tetragonal CdBeTe₂ (No. 122)
functional: r²SCAN+rVV10
energy of formation: -0.47 eV per atom

orthorhombic V₃CSe (No. 63), (130)-oriented surface
functional: r2SCAN meta-GGA
work function: 3.97 eV

AgCdSb (F-43m)
functional: RPBE
adsorption energy of H by RPBE: 0.39 eV
adsorption energy of OOH by RPBE: 3.542 eV
adsorption energy of H less that of OOH by RPBE: -3.16 eV

hexagonal SmCo₄B (No. 191), (10-10)-oriented surface
functional: RPBE
adsorption energy of H by RPBE: -0.82 eV
adsorption energy of S by RPBE: -3.023 eV
adsorption energy of H less that of S by RPBE: 2.20 eV

C14 HfAl₂
functional: r2SCAN meta-GGA
density: 7.53 g/cm³
energy above competing phases: -51 meV/atom
cohesive energy: 5.03 eV/atom
states at Fermi level: 0.28 per eV per atom
measured: density 7.532 g/cm³ (X-ray)

tetragonal spinel zinc germanate
functional: TASK
calculated excess of the least direct gap over the band gap in TASK: 0.00 eV

cubic FeCo₁₀B₃ (No. 225), interstitial Cl
functional: r2SCAN meta-GGA
volume that one added Cl atom takes up: 10.7 Å³
change of the cell's net moment with one Cl atom added: 0.23 μB

β-NaFeO2-type magnesium tin nitride, (010)-oriented surface
functional: r2SCAN meta-GGA
surface energy: 1.77 J/m²